DFT results

| Crystal | Case | Theory | Remark | Result |
|---|---|---|---|---|
| pristine Cu(111) | reaction [C2H3O2]* + Ru(EtCp)(dmpd) → dmpd* + [C2H3O2]Ru(EtCp)* (Ru(EtCp)(dmpd) = (2,4-dimethylpentadienyl)(ethylcyclopentadienyl)ruthenium) at a full inhibitor layer of acetic acid (bound by AcOH → C2H3O2* + ½ H2; 6.7 per nm²), 10 Pa gas pressure, 1.48 nm² cell | transition-state theory on rev-vdW-DF2//r2SCAN+rVV10 | not checked against measurements; a surface atom is drawn up, over an unknown barrier; from a constrained structure, not a true saddle; with estimated vibrations | Arrhenius activation energy referenced to the adsorbed state at 250 °C 4.25 eV; log10 of the surface reaction rate constant relative to the adsorbed state, k in s⁻¹, T = 250 °C -26.9; log10 of the reaction probability per impingement at T = 250 °C -43.2 |
| pristine W(110) | reaction SiH(NMe2)3 → Si(NMe2)3* + H* (SiH(NMe2)3 = tris(dimethylamino)silane) at a full inhibitor layer of butanethiol (bound by BuSH → C4H9S* + ½ H2; 6.1 per nm²), 10 Pa gas pressure, 1.48 nm² cell | transition-state theory on r2SCAN+rVV10 | not checked against measurements; from a constrained structure, not a true saddle; the inhibitors move aside, over an unknown barrier; with estimated vibrations | Arrhenius activation energy referenced to the adsorbed state at 250 °C 7.57 eV; log10 of the pre-exponential factor for the reaction from the adsorbed state in s⁻¹ at 250 °C 10.3; log10 of the surface reaction rate constant relative to the adsorbed state, k in s⁻¹, T = 250 °C -62.6; log10 of the reaction probability per impingement at T = 250 °C -77.7 |
| bare Ru(0001) | reaction Ru(EtCp)2 → C14H17Ru* + H* (by C-H scission; Ru(EtCp)2 = bis(ethylcyclopentadienyl)ruthenium) at a full inhibitor layer of FC6H4NH2 (bound by FC6H4NH2 → C6H5NF* + ½ H2; 2.5 per nm²), less one molecule per cell,, 1.57 nm² cell, gas at 10 Pa | transition-state theory on optB88-vdW//r2SCAN+rVV10 | not checked against measurements; with estimated vibrations | Arrhenius activation energy referenced to the adsorbed state at 250 °C 0.51 eV; log10 of the surface reaction rate constant relative to the adsorbed state, k in s⁻¹, T = 250 °C 7.9; lg(k_rev/s⁻¹), T = 250 °C 7.5; log10 of the reaction probability per impingement at T = 250 °C -0.3 |
| bare TiN(100) | reaction C4H10O3P* + H2O → BuPO3H2 + OH* at a full inhibitor layer of butylphosphonic acid (bound by BuPO3H2 → PC4H10O3* + ½ H2; 5.6 per nm²), 1.78 nm² cell, gas at 10 Pa | transition-state theory on r2SCAN+rVV10 | this method missed its lab check on layers' densities and losses; a higher saddle may lie on the way; its electronic state is in doubt | Arrhenius activation energy referenced to the adsorbed state at 250 °C 1.60 eV; log10 of the pre-exponential factor for the reaction from the adsorbed state in s⁻¹ at 250 °C 10.0; log10 of the surface reaction rate constant relative to the adsorbed state, k in s⁻¹, T = 250 °C -5.5 |
| H-passivated 4H-SiC(0001) with one H atom per top-layer Si | reaction Ru(dmbd)(CO)3 → Ru(dmbd)(CO)2* + CO (Ru(dmbd)(CO)3 = tricarbonyl(2,3-dimethylbutadiene)ruthenium), 10 Pa gas pressure, 0.98 nm² cell | transition-state theory on r2SCAN+rVV10 | this method missed its lab check on sticking probabilities; on the hexagonally stacked one of this polytype's two terraces | Arrhenius activation energy referenced to the adsorbed state at 250 °C 1.74 eV; log10 of the pre-exponential factor for the reaction from the adsorbed state in s⁻¹ at 250 °C 13.6; log10 of the surface reaction rate constant relative to the adsorbed state, k in s⁻¹, T = 250 °C -3.1; lg(k_rev/s⁻¹), T = 250 °C 10.0; log10 of the reaction probability per impingement at T = 250 °C -17.5 |
| amorphous SiO2 with 4.1 OH per nm², carrying the product of O-H* + Ru(cymene)(chd) → O-Ru(cymene)(chd·H)* | reaction Ru(cymene)(chd·H)* + H2 → Ru(chd·H)(H2)* + cymene (with further changes of bonds), 1.45 nm² cell, gas at 10 Pa | transition-state theory on r2SCAN+rVV10 | not checked against measurements; a lower path may exist; one patch of a glass that a learned potential made; the precursor's own reaction is doubtful; the saddle covers only part of the step; the slab has a lower form; with estimated vibrations | Arrhenius activation energy referenced to the adsorbed state at 250 °C 1.30 eV; log10 of the pre-exponential factor for the reaction from the adsorbed state in s⁻¹ at 250 °C 11.6; log10 of the surface reaction rate constant relative to the adsorbed state, k in s⁻¹, T = 250 °C -0.9; log10 of the reaction probability per impingement at T = 250 °C -12.5 |
| pristine Rh(111) | reaction MoCl5 → MoCl4* + Cl* at a full inhibitor layer of butanethiol (bound by BuSH → C4H9S* + ½ H2; 7.0 per nm²), less one molecule per cell,, 10 Pa gas pressure, 0.99 nm² cell | transition-state theory on optB88-vdW//r2SCAN+rVV10 | not checked against measurements; an inhibitor lifts off the surface, over an unknown barrier; each molecule is taken to wait as the bound ion; from a constrained structure, not a true saddle; includes a rearrangement of the surface; its electronic state is in doubt; r2SCAN+rVV10's magnetism here may be an artefact; the adsorbed precursor is ionized, so this holds only at about one per cell; the inhibitors move aside, over an unknown barrier; the reference layer relaxed to a lower form; the top may be a constrained point on the way into the layer; with estimated vibrations | Arrhenius activation energy referenced to the adsorbed state at 400 °C 3.87 eV; log10 of the surface reaction rate constant relative to the adsorbed state, k in s⁻¹, T = 400 °C -16.8 |
| amorphous HfO2 with 6.7 OH/nm² | reaction [C6H5N]H* + LaCp3 → [C6H5N]La(C5H5)2* + CpH (LaCp3 = tris(cyclopentadienyl)lanthanum) at a full inhibitor layer of aniline (bound by aniline + OH* → C6H6N* + H2O; 4.2 per nm²), less one molecule per cell,, 10 Pa gas pressure, 1.19 nm² cell | transition-state theory on HSE06-D3(BJ)//r2SCAN+rVV10 | not checked against measurements; one patch of a glass that a learned potential made; with estimated vibrations | Arrhenius activation energy referenced to the adsorbed state at 250 °C 2.05 eV; log10 of the surface reaction rate constant relative to the adsorbed state, k in s⁻¹, T = 250 °C -6.7; lg(k_rev/s⁻¹), T = 250 °C 9.4; log10 of the reaction probability per impingement at T = 250 °C -15.8 |
| clean NiSi(010) (Pnma setting, b the shortest axis) | reaction Ru(EtCp)2 → Ru(EtCp)* + EtCp* (Ru(EtCp)2 = bis(ethylcyclopentadienyl)ruthenium) at a full inhibitor layer of aniline (bound by aniline → C6H6N* + H*; 2.7 per nm²), less one molecule per cell,, 10 Pa gas pressure, 1.13 nm² cell | transition-state theory on optB88-vdW//r2SCAN+rVV10 | not checked against measurements; crowded by its periodic images; from a constrained structure, not a true saddle; the slab has a lower form; with estimated vibrations | Arrhenius activation energy referenced to the adsorbed state at 250 °C 1.42 eV; log10 of the surface reaction rate constant relative to the adsorbed state, k in s⁻¹, T = 250 °C -0.6 |
| disordered RuO2 adlayer on Ru(0001) with surface OH coverage of 3.8 per nm² (model of native RuOx on Ru) | reaction [C4H11O3P]* + Ru(tmm)(CO)3 → [C4H11O3P]Ru(tmm)(CO)2* + CO (Ru(tmm)(CO)3 = tricarbonyl(trimethylenemethane)ruthenium) at a full inhibitor layer of butylphosphonic acid (bound by BuPO3H2 + OH* → PC4H10O3* + H2O; 3.8 per nm²), 10 Pa gas pressure, 1.57 nm² cell | transition-state theory on rev-vdW-DF2//r2SCAN+rVV10 | not checked against measurements; its electronic state is in doubt; one patch of a glass that a learned potential made; with estimated vibrations | Arrhenius activation energy referenced to the adsorbed state at 250 °C 2.04 eV; log10 of the surface reaction rate constant relative to the adsorbed state, k in s⁻¹, T = 250 °C -6.9; lg(k_rev/s⁻¹), T = 250 °C 6.2; E_a,des of the gaseous product at 250 °C (Arrhenius) 0.40 eV; base-10 logarithm of the product desorption rate constant in s⁻¹ at 250 °C 10.5; log10 of the reaction probability per impingement at T = 250 °C -19.9 |
| β-Si3N4(0001) covered with Cl (6.0 nm⁻²) and NH (6.0 nm⁻²) | reaction Ru(dmbd)(CO)3 → Ru(dmbd)(CO)2* + CO (Ru(dmbd)(CO)3 = tricarbonyl(2,3-dimethylbutadiene)ruthenium), 10 Pa gas pressure, 1.50 nm² cell | transition-state theory on r2SCAN+rVV10 | this method missed its lab check on sticking probabilities | Arrhenius activation energy referenced to the adsorbed state at 250 °C 1.66 eV; log10 of the pre-exponential factor for the reaction from the adsorbed state in s⁻¹ at 250 °C 13.6; log10 of the surface reaction rate constant relative to the adsorbed state, k in s⁻¹, T = 250 °C -2.3; lg(k_rev/s⁻¹), T = 250 °C 10.9; log10 of the reaction probability per impingement at T = 250 °C -16.6 |
| Mo(C6H6)* on a-TiO2 (4.1 OH/nm², formed via Mo(C6H6)2 → Mo(C6H6)* + C6H6) | reaction Mo(C6H6)* + H2 → Mo(H2)* + C6H6 (with the co-reactant's H-H bond parted), 10 Pa gas pressure, 1.46 nm² cell | transition-state theory on optB88-vdW//r2SCAN+rVV10 | not checked against measurements; a lower path may exist; a spin crossing wasn't calculated; one patch of a glass that a learned potential made; the precursor's own reaction is doubtful | Arrhenius activation energy referenced to the adsorbed state at 250 °C 1.02 eV; log10 of the surface reaction rate constant relative to the adsorbed state, k in s⁻¹, T = 250 °C 3.2; log10 of the reaction probability per impingement at T = 250 °C -9.7 |
| amorphous WO3 with 4.1 OH per nm² (a model of tungsten's native oxide), carrying the product of O-H* + Ru(acac)3 → O-Ru(acac)2* + Hacac | reaction Ru(acac)2* + H2 → RuH(acac)* + Hacac, 10 Pa gas pressure, 1.46 nm² cell | transition-state theory on optB88-vdW//r2SCAN+rVV10 | not checked against measurements; an approximate top, which may be no true saddle; an unconfirmed saddle; one patch of a glass that a learned potential made; the precursor's own reaction is doubtful; with estimated vibrations | Arrhenius activation energy referenced to the adsorbed state at 250 °C 1.46 eV; log10 of the surface reaction rate constant relative to the adsorbed state, k in s⁻¹, T = 250 °C -2.6; lg(k_rev/s⁻¹), T = 250 °C 9.0; log10 of the reaction probability per impingement at T = 250 °C -15.6 |
| Si(100)-(2×1), with one H on each dimer atom, carrying the product of RuO4 → RuO3* + O* (with further changes of bonds, opening one of the surface's Si-Si bonds, with one of its O inserted into a bond of the surface) | reaction RuO(μ-O)2* + H2 → RuH(OH)(μ-O)2*, 1.18 nm² cell, gas at 10 Pa | transition-state theory on HSE06-D3(BJ)//r2SCAN+rVV10 | not checked against measurements; its electronic state is in doubt; the precursor's own reaction is doubtful; the reference surface relaxed to a lower form; the surface rearranged as it relaxed | Arrhenius activation energy referenced to the adsorbed state at 250 °C 0.14 eV; log10 of the one-way (forward) rate per site in s⁻¹ at 250 °C, with no reverse reaction 2.8 |
| pristine Mo(110) | reaction Ru(acac)2(CO)2 → Ru(acac)(CO)2* + acac* (Ru(acac)2(CO)2 = bis(acetylacetonato)dicarbonylruthenium), 10 Pa gas pressure, 1.54 nm² cell | transition-state theory on optB88-vdW//r2SCAN+rVV10 | r2SCAN+rVV10 missed its lab check on sticking probabilities; a higher saddle may lie on the way; a lower path may exist; a structure isn't fully relaxed; an unconfirmed saddle; the adsorbed molecule has a nearly broken bond; the saddle may be that of another motion; with estimated vibrations | Arrhenius activation energy referenced to the adsorbed state at 250 °C 0.13 eV; log10 of the surface reaction rate constant relative to the adsorbed state, k in s⁻¹, T = 250 °C 10.7 |
| pristine Co(0001) | reaction Ru(PhEt)(Et-chd) → Ru(Et-chd)* + PhEt* (Ru(PhEt)(Et-chd) = (1-ethyl-1,4-cyclohexadiene)(ethylbenzene)ruthenium), 10 Pa gas pressure, 1.47 nm² cell | transition-state theory on optB88-vdW//r2SCAN+rVV10 | r2SCAN+rVV10 missed its lab check on sticking probabilities; from a constrained structure, not a true saddle; the adsorbed molecule has a nearly broken bond; with estimated vibrations | Arrhenius activation energy referenced to the adsorbed state at 250 °C 0.23 eV; log10 of the surface reaction rate constant relative to the adsorbed state, k in s⁻¹, T = 250 °C 12.5 |